With r2SCAN+U+rVV10, we obtain for PtVO4 (I4_1md) a calculated minimum direct band gap of 1.11 eV.
Calculations on Y2AsO (R-3m) with r2SCAN yield a crystallographic density D_x of 5.90 g/cc, a formation energy ΔE_cp relative to the most competing phases of 279 meV atom⁻¹, a cohesion energy of 5.73 eV per atom and a DOS at the Fermi level of 0.36 per eV per atom.